Calculated properties

C15 Laves phase TaV2 by r²SCAN -> density ρ 10.50 g/cm3, formation energy with respect to competing phases 15 meV per atom, cohesive energy per atom 5.89 eV atom⁻¹, DOS at EF 1.72 per eV per atom
LaI4 (space group P-1) by rev-vdW-DF2 -> density ρ 5.08 g/cm3, formation energy with respect to competing phases 31 meV per atom
TiIrSb (space group P4/nmm) by r²SCAN -> density ρ 11.23 g/cm3, cohesive energy per atom 5.32 eV atom⁻¹, DOS at EF 0.221 per eV per atom
Mn12Ge4N3 (space group P4/m) by r²SCAN -> density ρ 6.55 g/cm3, formation energy with respect to competing phases 7 meV per atom, cohesive energy per atom 3.95 eV atom⁻¹, DOS at EF 0.52 per eV per atom
SbB3O6 (space group C2) by r2SCAN+rVV10 -> density ρ 3.89 g/cm3, formation energy with respect to competing phases -23 meV per atom, cohesive energy per atom 6.20 eV atom⁻¹
Gd3YO6 (space group R-3) by r²SCAN -> density ρ 7.00 g/cm3, formation energy with respect to competing phases 15 meV per atom, cohesive energy per atom 7.07 eV atom⁻¹
Ti4NiBi2 (space group I4/mcm) by r²SCAN -> density ρ 8.15 g/cm3, formation energy with respect to competing phases -42 meV per atom, cohesive energy per atom 4.32 eV atom⁻¹, DOS at EF 0.55 per eV per atom
Ag2Nb3TeS6 (space group Amm2) by r²SCAN -> density ρ 5.70 g/cm3, formation energy with respect to competing phases -27 meV per atom, cohesive energy per atom 4.72 eV atom⁻¹, DOS at EF 0.33 per eV per atom